DFT results

- Ba2Pt4Ga3Al [P-4m2]: r²SCAN dip position in the reflection spectrum 400 nm, reflectivity at the dip 38 %
- Mg2Pt3RhSi4 [P-4m2]: r²SCAN dip position in the reflection spectrum 540 nm, reflectivity at the dip 52 %
- Au2BiCa [Amm2]: r²SCAN dip position in the reflection spectrum 720 nm, reflectivity at the dip 57 %
- Pd6Bi2Te [Immm]: r²SCAN dip position in the reflection spectrum 440 nm, reflectivity at the dip 43 %
- AgLa2P3Pd4 [P-4m2]: r²SCAN dip position in the reflection spectrum 550 nm, reflectivity at the dip 40 %
- La5NSe4 [I4/mmm]: r²SCAN+rVV10 dip position in the reflection spectrum 570 nm, reflectivity at the dip 9 %
- La4NS2Se [P2/m]: r²SCAN dip position in the reflection spectrum 550 nm, reflectivity at the dip 8 %
- PPt3Y [I4mm]: r²SCAN dip position in the reflection spectrum 560 nm, reflectivity at the dip 41 %